Simulation summary

PBEsol run on HfPtSi (space group P-62m) finished: bulk modulus K = 205 GPa
PET-OMAD-S (machine-learned potential) run on NiAs-type NiTe (space group P63/mmc) finished: bulk modulus K = 108 GPa [experiment: bulk modulus = 103 GPa]
PET-MAD-S 1.6 (machine-learned potential) run on InGa5N3As3 (space group P3m1, no. 156) finished: bulk modulus K = 94 GPa
PBEsol run on Sc2CuAl3 (space group P-6m2, no. 187) finished: bulk modulus K = 92 GPa
MACE-MPA-0 (machine-learned potential) run on Ta2Ti2CN3 (space group Pm, no. 6) finished: bulk modulus K = 292 GPa
PBEsol run on MgHg3S3Te (space group Pmn21, no. 31) finished: bulk modulus K = 53 GPa
PBEsol run on CaLuS2 (space group P63/mmc) finished: bulk modulus K = 81 GPa
PBEsol run on W2Ru5Cu (space group Amm2, no. 38) finished: bulk modulus K = 320 GPa